Computed values

PBEsol run on AlHfIrRu in F-43m, #216, +2% axial strain in the [111] direction finished: lowest ω_opt(Γ) (< 0 if imaginary) = 164.2 1/cm
LDA run on InOSc3 in Pm-3m, #221 finished: lowest ω_opt(Γ) (< 0 if imaginary) = 158.5 1/cm
r2SCAN run on CGe6Sn in P3m1, #156 finished: lowest ω_opt(Γ) (< 0 if imaginary) = 45.16 1/cm
r2SCAN run on ordered CaSe0.5Te0.5 in R3m, #160 finished: lowest ω_opt(Γ) (< 0 if imaginary) = 31.56 1/cm, orientation-averaged phonon thermal conductivity at 300 K = 3.140 W/m·K, κL (⊥ c, 300 K) = 3.616 W/m·K, lattice thermal conductivity κL along c at 300 K = 2.189 W/m·K, κl,avg (300 K, no isotope scattering) = 3.193 W/m·K
PBEsol run on Ag5Al in P4/mmm, at 6 GPa finished: lowest ω_opt(Γ) (< 0 if imaginary) = 65.56 1/cm
MACE-MPA-0 (machine-learned potential) run on As2BaO11Ta2 in R-3m, #166 finished: lowest ω_opt(Γ) (< 0 if imaginary) = -58.90 1/cm
SevenNet-l3i5 (machine-learned potential) run on Ba2O6TlV in Fm-3m, #225 finished: lowest ω_opt(Γ) (< 0 if imaginary) = -44.73 1/cm
HSE06 run on C2RhY in Amm2, #38 finished: lowest ω_opt(Γ) (< 0 if imaginary) = 151.8 1/cm
r2SCAN run on Br3ClCs2Hg in Immm, #71, biaxially strained by +0.5% in the (100) plane finished: lowest ω_opt(Γ) (< 0 if imaginary) = 31.01 1/cm, average high-frequency dielectric constant = 3.351, polarization-averaged long-wavelength refractive index = 1.831
HSE06+D3(BJ) run on beta-AuSe in C2/m, +0.5% uniaxial strain along [001] finished: lowest ω_opt(Γ) (< 0 if imaginary) = 55.95 1/cm
SevenNet-l3i5 (machine-learned potential) run on HfTiGe in I4/mmm finished: lowest ω_opt(Γ) (< 0 if imaginary) = 75.71 1/cm
PBEsol run on ordered MgS0.5Te0.5 in R3m, #160, +1.5% [1-100]/[0001] shear strain finished: lowest ω_opt(Γ) (< 0 if imaginary) = 25.71 1/cm, average high-frequency dielectric constant = 5.072, polarization-averaged long-wavelength refractive index = 2.252
MACE-MPA-0 (machine-learned potential) run on Fe3MoSi2 in P4/mmm, #123, -0.8% axial strain in the [001] direction finished: lowest ω_opt(Γ) (< 0 if imaginary) = 99.63 1/cm
MACE-MPA-0 (machine-learned potential) run on GaHK in R-3m, #166 finished: lowest ω_opt(Γ) (< 0 if imaginary) = 110.1 1/cm
PET-OMAD-S (machine-learned potential) run on CSY2 in R3m, #160 finished: lowest ω_opt(Γ) (< 0 if imaginary) = 139.4 1/cm
PBEsol run on GaNb2PbSb2 in P-4m2, #115 finished: lowest ω_opt(Γ) (< 0 if imaginary) = 76.85 1/cm
vdW-DF2 run on NSc in P-6m2, #187 finished: lowest ω_opt(Γ) (< 0 if imaginary) = -196.4 1/cm
HSE06 run on CaAuHg3 in I4mm, on the lattice of CaAuZn3 finished: lowest ω_opt(Γ) (< 0 if imaginary) = 30.90 1/cm
r2SCAN run on TlRhF6 in R-3 finished: lowest ω_opt(Γ) (< 0 if imaginary) = 129.1 1/cm, average high-frequency dielectric constant = 4.074, polarization-averaged long-wavelength refractive index = 2.018
HISS run on GeSbZr in P4/nmm, #129, +2% axial strain in the [001] direction finished: lowest ω_opt(Γ) (< 0 if imaginary) = 101.0 1/cm
SevenNet-0 (machine-learned potential) run on LaMg2NbO6 in R3, #146 finished: lowest ω_opt(Γ) (< 0 if imaginary) = 115.8 1/cm
PBEsol run on AsCuPt2 in Fm-3m, #225 finished: lowest ω_opt(Γ) (< 0 if imaginary) = 97.28 1/cm
MACE-MPA-0 (machine-learned potential) run on Al3Zr in Pm-3m, #221, P = 12 GPa finished: lowest ω_opt(Γ) (< 0 if imaginary) = 242.3 1/cm
r2SCAN+D3(BJ) run on Ag2N2C2SO in Pm finished: lowest ω_opt(Γ) (< 0 if imaginary) = 24.70 1/cm
r2SCAN run on ordered Cs0.5K0.5GeF3 in Pm, #6 finished: lowest ω_opt(Γ) (< 0 if imaginary) = 41.12 1/cm
EAM (force field) run on TaTi2W3 in P3m1, #156 finished: lowest ω_opt(Γ) (< 0 if imaginary) = 111.0 1/cm
Stillinger-Weber (force field) run on ordered Cd0.75Zn0.25S0.75Te0.25 in P3m1, #156, biaxially strained by +1.5% in the (0001) plane finished: lowest ω_opt(Γ) (< 0 if imaginary) = 48.40 1/cm
PET-MAD-S 1.6 (machine-learned potential) run on AlGaO4Po in I-4m2, #119 finished: lowest ω_opt(Γ) (< 0 if imaginary) = -77.77 1/cm
PBEsol run on GeRb2SeTe in P21/m, #11 finished: lowest ω_opt(Γ) (< 0 if imaginary) = 28.88 1/cm
r2SCAN run on CdPb4STe4 in R3m, #160 finished: lowest ω_opt(Γ) (< 0 if imaginary) = 23.80 1/cm
r2SCAN run on FeHfNb in Imma, #74 finished: lowest ω_opt(Γ) (< 0 if imaginary) = 54.67 1/cm
PBEsol run on PdSn3Y2 in Cm, #8 finished: lowest ω_opt(Γ) (< 0 if imaginary) = 55.55 1/cm, electron-phonon interaction constant lambda = 0.646, average distance an electron travels between collisions at 300 K = 2.856 nm